Calculated properties

HfRhScZn in F-43m, No. 216 | optB86b-vdW | average DOS within approximately ±0.4 eV of the Fermi level: 0.709 states/eV per atom
HfIr4Sn4Zr3 in Pm, No. 6 | LDA | average DOS within approximately ±0.4 eV of the Fermi level: 0.507 states/eV per atom
LaMg2 in P63/mmc, No. 194, cadmium substitutional on magnesium (site 1 of 2), 1 in 24 | HSE06 | average DOS within approximately ±0.4 eV of the Fermi level: 0.813 states/eV per atom
Ag5Sc in P4/mmm, No. 123, zinc substitutional on silver (next to 9 Ag and 1 Sc), 1 in 20 | r2SCAN+SOC | average DOS within approximately ±0.4 eV of the Fermi level: 0.410 states/eV per atom
AgAlY in P31m, No. 157, lead substitutional on silver (next to 6 Al and 3 Y), 1 in 9 | optB86b-vdW | average DOS within approximately ±0.4 eV of the Fermi level: 0.512 states/eV per atom
AsGe2La4 in I-42d, No. 122, antimony substitutional on arsenic, 1 in 4 | HSE06 | average DOS within approximately ±0.4 eV of the Fermi level: 0.631 states/eV per atom
Ca2Pt4ScSi3 in C222, No. 21 | HISS | average DOS within approximately ±0.4 eV of the Fermi level: 0.400 states/eV per atom
IrNb3 in Pm-3n, No. 223, lithium substitutional on iridium, 1 in 8 | HLE17 | average DOS within approximately ±0.4 eV of the Fermi level: 0.977 states/eV per atom
Ta5Nb5W2 in C2/m | PBEsol | average DOS within approximately ±0.4 eV of the Fermi level: 1.108 states/eV per atom
Mg3LaRh8 in Cm, neutral Rh vacancy (site 2 of 4), 36-atom cell | HISS | average DOS within approximately ±0.4 eV of the Fermi level: 0.482 states/eV per atom
Nb2Ru3Ni3Al4 in P1 | optB86b-vdW | average DOS within approximately ±0.4 eV of the Fermi level: 0.561 states/eV per atom
PtRhSi in F-43m, No. 216, iridium substitutional on platinum, 1 in 8 | r2SCAN+rVV10 | average DOS within approximately ±0.4 eV of the Fermi level: 0.346 states/eV per atom